Simulation summary

- w-aluminum nitride, complex formed by a N interstitial and Zr at the Al position, spin-1/2 center with charge -1 and roughly C1 symmetry: HSE06 (remark: this charge is never the stable one) spin population summed over all Al atoms 0.07 electrons, spin population summed over all N atoms 0.94 electrons, spin population summed over all Zr atoms -0.01 electrons
- α-aluminum oxide, complex formed by La at the Al position and Hf at the Al position, spin-1/2 center with charge +2 and roughly C1 symmetry: DD-PBE0 on HSE06 geometries spin population summed over all Al atoms -0.02 electrons, spin population summed over all Hf atoms 0.00 electrons, spin population summed over all La atoms 0.03 electrons, spin population summed over all O atoms 0.99 electrons